First-principles data

Compound, Space group, Method, Theoretical band gap [eV]
Ag₃Fr₂I₂Br₃, C2/m, r2SCAN, 2.66